Calculated properties

- Cl_N in free-standing monolayer β-ZrNCl: dielectric-dependent range-separated hybrid r2SCAN (remark: depends on the cell's size; such values missed their lab check) transition level above valence band (+2/+1) 2.47 eV, transition level below conduction band (+2/+1) 1.41 eV, transition level relative to the vacuum level (+2/+1) -5.50 eV
- beta-Si₃N₄, interstitial Rh, net spin 1 μB at charge +2 and 2 μB at charge +1: r2SCAN meta-GGA (remark: this method missed its lab check) transition level above valence band (+2/+1) 0.06 eV, transition level below conduction band (+2/+1) 4.92 eV
- alpha-Al2O3 (space group R-3c), Cr on Al's site, in its lowest form at each charge: r2SCAN meta-GGA (remark: not checked against measurements) transition level above valence band (+1/0) 1.09 eV, pressure coefficient of the transition level's height above the valence band (+1/0) 6 meV/GPa, pressure coefficient of the transition level's depth below the conduction band (+1/0) 44 meV/GPa
- tetragonal perovskite BaTiO₃, Sb atom occupying a Ba lattice site: r2SCAN with HSE06 band edges (remark: the perfect host is probably unstable at 0 K; the host's gap is unsure) transition level above valence band (+3/+1) 0.67 eV, transition level below conduction band (+3/+1) 2.64 eV
- Ag adsorbed on a freestanding phosphorene monolayer: rev-vdW-DF2 (remark: depends on the cell's size; such values missed their lab check) transition level above valence band (0/-1) 1.01 eV, transition level below conduction band (0/-1) -0.23 eV, transition level relative to the vacuum level (0/-1) -4.14 eV
- C substitutional at the Sn site of freestanding single-layer 1T-SnS₂: HSE06 hybrid DFT (remark: one charge is never the lowest in HSE06 (negative U); such values missed their lab check) transition level above valence band (+2/+1) 1.05 eV, transition level below conduction band (+2/+1) 1.48 eV, transition level relative to the vacuum level (+2/+1) -6.39 eV, transition level above valence band (+1/0) 0.68 eV, transition level below conduction band (+1/0) 1.85 eV, transition level relative to the vacuum level (+1/0) -6.77 eV
- γ-InSe (space group R3m, no. 160), interstitial P: DD-RSH-CAM (remark: a lower state may be missing; this method missed its lab check) transition level above valence band (+1/0) 0.53 eV, transition level below conduction band (+1/0) 0.92 eV, transition level above valence band (0/-1) 0.82 eV, transition level below conduction band (0/-1) 0.63 eV
- 4H-SiC, Ag atom occupying a C lattice site, on the 2b site with 4 Si neighbours at a mean 1.88 Å: r2SCAN with HSE06 band edges (remark: less sure for a partly filled d or f shell; an unsure finite-size correction; the host's gap may be too narrow) transition level above valence band (+3/+2) 1.18 eV, transition level below conduction band (+3/+2) 1.96 eV
- Sn vacancy in free-standing puckered monolayer SnSe: rev-vdW-DF2 (remark: such values missed their lab check) transition level above valence band (0/-2) 0.22 eV, transition level below conduction band (0/-2) 0.79 eV, transition level relative to the vacuum level (0/-2) -4.31 eV
- N on O's site in amorphous In-Ga-Zn oxide (In:Ga:Zn = 3:2:1), at an O site originally bonded to Ga at 1.88 Å, Zn at 2.15 Å, In at 2.17 Å, Ga at 2.25 Å: r2SCAN meta-GGA (remark: a learned potential made the glass; not checked against measurements, and a related check on crystals missed; one site in one model) transition level above valence band (+1/-1) 0.31 eV
- AlSb, interstitial Si: G₀W₀@r2SCAN + r2SCAN+rVV10 relaxation energies (remark: a lower state may be missing; spin-orbit coupling matters here, and is left out; not converged with the cell's size; not checked against measurements) transition level above valence band (+2/+1) 0.86 eV, transition level above valence band (+1/0) 1.07 eV
- YAG (Y₃Al₅O₁₂) (space group Ia-3d, no. 230), P atom occupying an Al lattice site, on the 24d site with 4 O neighbours at a mean 1.77 Å: HSE06 hybrid DFT (remark: the host's gap may be too narrow) transition level above valence band (+2/0) 5.18 eV, transition level below conduction band (+2/0) 1.11 eV
- Cr on W's site beside O on Se's site in free-standing monolayer 2H-WSe2: rev-vdW-DF2 (remark: its spin or shape changed in this method; such values missed their lab check) transition level above valence band (0/-1) 1.39 eV, transition level below conduction band (0/-1) 0.21 eV, transition level relative to the vacuum level (0/-1) -3.93 eV
- In4AsP3 (space group P-43m), interstitial Al, an ordered alloy: r2SCAN+rVV10 with HSE06 band edges (remark: a lower state may be missing; an unsure finite-size correction) transition level above valence band (+3/+2) 0.67 eV, transition level below conduction band (+3/+2) 0.48 eV
- CuAu-ordered Ga₀.₅Al₀.₅As, Cd atom occupying a Ga lattice site, an ordered alloy: HSE06 hybrid DFT (remark: may be too deep; not checked against measurements) transition level above valence band (0/-1) 0.28 eV, transition level below conduction band (0/-1) 1.56 eV
- an extra Ru atom in amorphous Hf2Si2O5N2, mean over cells' lowest sites: r2SCAN meta-GGA (remark: not checked against measurements; a learned potential made the glass) transition level above valence band (+4/+3) 0.11 eV, transition level above valence band (+3/+2) 0.68 eV, transition level above valence band (+2/+1) 1.36 eV, transition level above valence band (+1/0) 1.76 eV, transition level above valence band (0/-1) 2.37 eV
- Bi on Sn's site in free-standing monolayer 1T-SnSe2: HSE06 hybrid DFT (remark: such values missed their lab check) transition level above valence band (+1/0) 0.59 eV, transition level below conduction band (+1/0) 0.94 eV, transition level relative to the vacuum level (+1/0) -5.99 eV, transition level above valence band (0/-1) 0.73 eV, transition level below conduction band (0/-1) 0.80 eV, transition level relative to the vacuum level (0/-1) -5.85 eV
- anatase TiO₂, interstitial Cr: HSE06 hybrid DFT (remark: a lower state may be missing; less sure for a partly filled d or f shell; the host's gap is unsure; this method missed its lab check) transition level above valence band (+5/+4) 0.96 eV, transition level below conduction band (+5/+4) 2.72 eV, transition level above valence band (+4/+3) 2.37 eV, transition level below conduction band (+4/+3) 1.31 eV, transition level above valence band (+3/+2) 3.30 eV, transition level below conduction band (+3/+2) 0.38 eV
- m-HfO₂, H–F defect pair (Hᵢ–Fᵢ), net spin 1 μB at charge -1 and 0 μB at charge -2, in a metastable form at charge -1: DD-r2SCAN (remark: one charge is never the lowest (negative U); the pair isn't bound at some charges) transition level above valence band (-1/-2) 3.27 eV, transition level below conduction band (-1/-2) 3.31 eV
- GaSb, W atom occupying a Ga lattice site: DD-RSH-CAM (remark: an unsure finite-size correction; spin-orbit coupling matters here, and is left out; less sure for a partly filled d or f shell) transition level above valence band (+1/0) 0.37 eV, transition level below conduction band (+1/0) 0.65 eV, transition level above valence band (0/-1) 0.82 eV, transition level below conduction band (0/-1) 0.19 eV
- ordered In₀.₁₂₅Al₀.₈₇₅N (space group Cm, no. 8), H atom occupying a N lattice site, an ordered alloy, on the 4b site with 3 Al + 1 In neighbours at a mean 1.92 Å: HSE06 hybrid DFT (remark: the host's gap may be too narrow) transition level above valence band (+2/0) 2.48 eV, transition level below conduction band (+2/0) 2.07 eV
- O2 on Te's site in free-standing monolayer 2H-MoTe2: dielectric-dependent range-separated hybrid r2SCAN (remark: the defect holds the carrier little better than the perfect sheet does; such values missed their lab check) transition level above valence band (-1/-2) 2.19 eV, transition level below conduction band (-1/-2) -0.28 eV, transition level relative to the vacuum level (-1/-2) -3.21 eV
- zinc-blende ZnSe (space group F-43m), N on Se's site: HSE06 + a hydrogenic model with r2SCAN's band mass (remark: the host's gap may be too narrow; not checked against measurements) transition level above valence band (0/-1) 0.11 eV, transition level below conduction band (0/-1) 2.31 eV; vs measured: ZnSe (F-43m): defect level above the valence band = 120 meV (for N, acceptor, approximate ionization energy), defect level above the valence band = 90 meV (for N, acceptor, approximate)
- an adatom of S on free-standing monolayer 2H-WS2: r2SCAN+rVV10 with spin–orbit coupling (remark: such values missed their lab check) transition level above valence band (0/-1) 2.16 eV, transition level below conduction band (0/-1) -0.45 eV, transition level relative to the vacuum level (0/-1) -3.56 eV